Calculated properties

When p-type carriers in O$_{4}$Pb$_{2}$Si (P$\bar{1}$) is calculated with HSE06+SOC, the Seebeck coefficient (1e+18 cm⁻³ doping, 900 K) is 711 μV/K, the Seebeck coefficient (1e+19 cm⁻³ doping, 900 K) is 513 μV/K, the Seebeck coefficient (1e+20 cm⁻³ doping, 900 K) is 315 μV/K and the Seebeck coefficient (1e+21 cm⁻³ doping, 900 K) is 121 μV/K.
When mobile electrons in DyS$_{2}$Tl (R$\bar{3}$m) is calculated with r2SCAN+SOC, the Seebeck coefficient (1e+18 cm⁻³ doping, 900 K) is -759 μV/K, the Seebeck coefficient (1e+19 cm⁻³ doping, 900 K) is -561 μV/K, the Seebeck coefficient (1e+20 cm⁻³ doping, 900 K) is -364 μV/K and the Seebeck coefficient (1e+21 cm⁻³ doping, 900 K) is -179 μV/K.
We ran r2SCAN+SOC on p-type carriers in Ag$_{2}$GePbS$_{4}$ (Ama2) (remark: The undoped crystal's own electrons and holes change the coefficient by 10 μV/K or more up to 10¹⁸ per cm³ at 900 K, and the second set's often at heavier doping and lower temperature too. Those values hang on the gap, and on giving electrons and holes the same relaxation time. r2SCAN usually makes a gap too narrow. HSE06 gives these bands a gap of 1.84 eV) and found that its Seebeck coefficient (1e+18 cm⁻³ doping, 900 K) is 686 μV/K, its Seebeck coefficient (1e+19 cm⁻³ doping, 900 K) is 499 μV/K, its Seebeck coefficient (1e+20 cm⁻³ doping, 900 K) is 303 μV/K and its Seebeck coefficient (1e+21 cm⁻³ doping, 900 K) is 126 μV/K.
When mobile electrons in Mg$_{2}$O$_{6}$TeZn (R3) is calculated with HSE06+SOC, the Seebeck coefficient (1e+18 cm⁻³ doping, 900 K) is -513 μV/K, the Seebeck coefficient (1e+19 cm⁻³ doping, 900 K) is -317 μV/K and the Seebeck coefficient (1e+20 cm⁻³ doping, 900 K) is -140 μV/K.
When p-type carriers in Ca$_{7}$N$_{9}$NbSi$_{2}$ (P2$_{1}$/m) is calculated with r2SCAN+SOC, the Seebeck coefficient (1e+18 cm⁻³ doping, 900 K) is 741 μV/K, the Seebeck coefficient (1e+19 cm⁻³ doping, 900 K) is 543 μV/K, the Seebeck coefficient (1e+20 cm⁻³ doping, 900 K) is 346 μV/K and the Seebeck coefficient (1e+21 cm⁻³ doping, 900 K) is 155 μV/K.
We ran r2SCAN+SOC on p-type carriers in Be$_{4}$O$_{7}$Te (F$\bar{4}$3m) and found that its Seebeck coefficient (1e+18 cm⁻³ doping, 900 K) is 853 μV/K, its Seebeck coefficient (1e+19 cm⁻³ doping, 900 K) is 655 μV/K, its Seebeck coefficient (1e+20 cm⁻³ doping, 900 K) is 457 μV/K and its Seebeck coefficient (1e+21 cm⁻³ doping, 900 K) is 259 μV/K.
We ran r2SCAN+SOC on p-type carriers in AgBaF$_{6}$In (P312) (remark: The holes are so heavy that they may hop rather than move in bands, which the calculation assumes) and found that its Seebeck coefficient (1e+18 cm⁻³ doping, 900 K) is 871 μV/K, its Seebeck coefficient (1e+19 cm⁻³ doping, 900 K) is 672 μV/K, its Seebeck coefficient (1e+20 cm⁻³ doping, 900 K) is 474 μV/K and its Seebeck coefficient (1e+21 cm⁻³ doping, 900 K) is 272 μV/K.
We ran r2SCAN+SOC on mobile electrons in inverse spinel O$_{4}$SnZn$_{2}$ (Imma) and found that its Seebeck coefficient (1e+18 cm⁻³ doping, 900 K) is -458 μV/K, its Seebeck coefficient (1e+19 cm⁻³ doping, 900 K) is -264 μV/K and its Seebeck coefficient (1e+20 cm⁻³ doping, 900 K) is -102 μV/K.
When mobile electrons in SbScSe$_{3}$ (R3m) is calculated with HSE06+SOC, the Seebeck coefficient (1e+18 cm⁻³ doping, 900 K) is -558 μV/K, the Seebeck coefficient (1e+19 cm⁻³ doping, 900 K) is -401 μV/K, the Seebeck coefficient (1e+20 cm⁻³ doping, 900 K) is -224 μV/K and the Seebeck coefficient (1e+21 cm⁻³ doping, 900 K) is -122 μV/K.
When mobile electrons in INaO$_{6}$Sr$_{2}$ (P2$_{1}$/c) is calculated with r2SCAN+SOC, the Seebeck coefficient (1e+18 cm⁻³ doping, 900 K) is -582 μV/K, the Seebeck coefficient (1e+19 cm⁻³ doping, 900 K) is -384 μV/K, the Seebeck coefficient (1e+20 cm⁻³ doping, 900 K) is -197 μV/K and the Seebeck coefficient (1e+21 cm⁻³ doping, 900 K) is -60 μV/K.
We ran HSE06+SOC on p-type carriers in BaCaP$_{2}$Zn (Cmc2$_{1}$) and found that its Seebeck coefficient (1e+18 cm⁻³ doping, 900 K) is 651 μV/K, its Seebeck coefficient (1e+19 cm⁻³ doping, 900 K) is 459 μV/K, its Seebeck coefficient (1e+20 cm⁻³ doping, 900 K) is 266 μV/K and its Seebeck coefficient (1e+21 cm⁻³ doping, 900 K) is 101 μV/K.
When mobile electrons in Ge$_{2}$O$_{7}$SrZr (C2) is calculated with HSE06+SOC, the Seebeck coefficient (1e+18 cm⁻³ doping, 900 K) is -545 μV/K, the Seebeck coefficient (1e+19 cm⁻³ doping, 900 K) is -348 μV/K, the Seebeck coefficient (1e+20 cm⁻³ doping, 900 K) is -166 μV/K and the Seebeck coefficient (1e+21 cm⁻³ doping, 900 K) is -54 μV/K.